Simulation summary

trigonal Cu2InAlO4 (space group P-3m1), -1% biaxial strain in the (10-10) plane by PBEsol -> c 11.39 Å, ρ 5.948 g/cm³, nearest-neighbor distance averaged over all atoms 1.875 Å, min. Al–1NN distance 1.971 Å, longest Al–neighbour distance in the first coordination sphere 2.006 Å, out-of-plane strain normal to (10-10) 1.039 %
rhombohedral ordered Mg0.125Zn0.875O (space group R3m), -0.5% biaxial strain in the (10-10) plane by PBE -> c 63.69 Å, ρ 5.144 g/cm³, nearest-neighbor distance averaged over all atoms 1.997 Å, min. Mg–1NN distance 1.984 Å, longest Mg–neighbour distance in the first coordination sphere 1.986 Å, out-of-plane strain normal to (10-10) 0.513 %
tetragonal lead titanate, +3% uniaxial strain along [001] by PBEsol (remark: doubtful) -> c 4.385 Å [observed: unstrained PbTiO3 (tetragonal, P4mm): a = 3.902, c = 4.147 Å]
rhombohedral HgZnSeTe (space group R3m) by PBE (remark: doubtful) -> c 21.45 Å
tetragonal CdSnO2 (space group P4mm) by rev-vdW-DF2 (remark: doubtful) -> c 4.410 Å
hexagonal AuCdSn2 (space group P-6m2), -2.4% uniaxial strain along [11-20] by PBE -> c 11.57 Å, ρ 8.813 g/cm³, nearest-neighbor distance averaged over all atoms 2.894 Å, min. Sn–1NN distance 2.869 Å, longest Sn–neighbour distance in the first coordination sphere 3.124 Å, mean lateral strain ε_lat 1.052 %
tetragonal PbSn4Se5 (space group I4/mmm), +1.2% uniaxial strain along [100] by PBE -> c 30.44 Å, ρ 6.303 g/cm³, nearest-neighbor distance averaged over all atoms 3.013 Å, min. Se–1NN distance 2.995 Å, longest Se–neighbour distance in the first coordination sphere 3.104 Å, mean lateral strain ε_lat -0.367 %
trigonal MgZn2O3 (space group P3m1), -4.5% biaxial strain in the (10-10) plane by PBE -> c 15.04 Å, ρ 4.771 g/cm³, nearest-neighbor distance averaged over all atoms 1.972 Å, min. Zn–1NN distance 1.974 Å, longest Zn–neighbour distance in the first coordination sphere 2.007 Å, out-of-plane strain normal to (10-10) 4.770 %
L10 NiCu, +1.5% biaxial strain in the (100) plane by PBE -> c 3.661 Å, ρ 8.817 g/cm³, nearest-neighbor distance averaged over all atoms 2.475 Å, min. Ni–1NN distance 2.475 Å, longest Ni–neighbour distance in the first coordination sphere 2.549 Å
tetragonal HfTiZr2O8 (space group I-42m), +2% biaxial strain in the (100) plane by PBEsol -> c 10.55 Å, ρ 6.679 g/cm³, nearest-neighbor distance averaged over all atoms 1.979 Å, min. Ti–1NN distance 1.856 Å, longest Ti–neighbour distance in the first coordination sphere 1.856 Å, out-of-plane strain normal to (100) -1.294 %
trigonal Zr2TiS3Se3 (space group P3m1) by PBE+D3(BJ) (remark: doubtful) -> c 17.36 Å
tetragonal barium titanate (space group P4mm), +0.5% biaxial strain in the (100) plane by r2SCAN -> c 4.134 Å, ρ 5.927 g/cm³, nearest-neighbor distance averaged over all atoms 2.084 Å, min. O–1NN distance 1.816 Å, longest O–neighbour distance in the first coordination sphere 2.003 Å, out-of-plane strain normal to (100) -0.359 % [observed: unstrained BaTiO3 (tetragonal, P4mm): a = 3.994, c = 4.022 Å (polycrystal, X-ray diffraction), density = 6.08 g/cm³ (293 K)]